Computed values

- CsKTi$_2$O$_{12}$I$_2$ [C2, No. 5], (001) biaxial strain, ε = +2.4%: DFT (r2SCAN) average volume per atom 16.9 Å³ per atom
- Al7As3Sb4 [R3m]: DFT (PBEsol) harmonic average of the effective mass of holes over crystal directions 0.240 m_e
- KLiCrO$_4$ [I$\bar{4}$, No. 82], (001) biaxial strain, ε$_∥$ = +2%, ε$_⊥$ = 0: HSE03 (remark: doubtful) harmonic average of the effective mass of holes over crystal directions 6.054 m_e
- Y$_2$BiSe [Fd$\bar{3}$m, No. 227]: SOGGA calculated band gap 0.00 eV